First-principles data

According to DFT (LDA), monoclinic GaAlW2Se8 in Cm has a mixing enthalpy with respect to C2/m WAlSe4 and C2/m WGaSe4 of 0.965 meV atom⁻¹.